Computed values

α-cristobalite SiO2(101) with 4.9 single silanols per nm², band of the Si-O stretch of O bonded to Hf and Si (mixed with the Hf-O stretch of O bonded to Hf and Si; one mode per cell) at the reacting site before the step Hf-O-H* + Ti(OMe)4 → Hf-O-Ti(OMe)3* + MeOH (earlier: HfCl4 binds at O-H and loses Cl as HCl, then H2O replaces the grafted group's Cl with OH, releasing HCl (three times)), 1.6 nm² cell; PBEsol (remark: not checked against measurements); infrared intensity (per cell, field normal to the surface) 170 km/mol
(0001) surface of β-Si3N4 bearing 6.0 NH2 and 6.0 NH per square nanometer, band of the rock of CH3 bonded to Si (the higher in wavenumber of 2 such; 2 modes per cell) at the reacting site after the step N-H* + SiMe3(NMe2) → N-SiMe2(NMe2)* + CH4, 1.5 nm² cell; rev-vdW-DF2 (remark: not checked against measurements; the product may have lower forms); infrared intensity (per cell, field normal to the surface) 29 km/mol
Si(001)-2×1 with all other surface sites capped by H, band of the wag of GeH2 bonded to Ge and Si (mixed with the twist of GeH2 bonded to Ge and Si; bend of SiH bonded to three Si; one mode per cell) at the reacting site after the step Ge2H6(g) → Ge2H5* + H* (at the two atoms of one dimer (bare Si and bare Si)), 2.4 nm² cell; PBEsol (remark: not checked against measurements; the product may have lower forms); infrared intensity (per cell, field normal to the surface) 18 km/mol